Calculated properties

We ran mBEEF on Cl at the Se position in ordered Cd0.25Hg0.75Se [No. 121] (1/16 substitution) (remark: doubtful: it includes the strain energy of another functional's geometry) and found that its substitution energy is -0.57 eV.
When Sr5CaO6 [No. 12] is calculated with r²SCAN+D3(BJ) (remark: doubtful), the mean electron mass is 0.52 electron masses.